First-principles data

PBE0-D3(BJ)//ωB97X-D3(BJ) predicts that dissociative electron ionisation of an isolated Cu(O<sub>2</sub>CH)<sub>2</sub> molecule into Cu(O<sub>2</sub>CH)⁺, neutral O<sub>2</sub>CH and 2 outgoing electrons (remark: not checked against measurements) has a thermochemical onset at 0 K of 12.35 eV.
PBEsol on r²SCAN+rVV10 geometries predicts that an m-Hf<sub>0.5</sub>Zr<sub>0.5</sub>O<sub>2</sub> (110) slab in vacuum (P21/c, 8 cation layers) (Hf and Zr ordered in alternating planes, 1 × (O → NH) per face per 38 Å² surface cell) (remark: not checked against measurements; sensitive to the arrangement of H) has an absolute vacuum-level difference between the two surfaces of 0.05 eV.
PBEsol on HSE06 geometries predicts that Ti at the Zr position (Ti<sub>Zr</sub>) in monoclinic zirconium oxide (charge -2, spin 1, about C1 symmetry, nucleus: Zr with 7 O at 1.98 to 2.32 Å, 3.93 Å from the atom with the most spin) (remark: not checked against measurements) has a ⁹¹Zr quadrupole coupling constant C<sub>Q</sub> of -32.9 MHz.
r²SCAN with semicore states predicts that an O atom (bonded to 2 In and 1 Ga at 1.82 to 2.18 Å) in amorphous In-Ga-Zn-O (In:Ga:Zn = 3:1:1) (pristine structure from quench run 3) (remark: such values missed their lab check; a learned potential made the glass) has an electric quadrupole coupling constant C_Q of the O-17 nucleus of 3.63 MHz.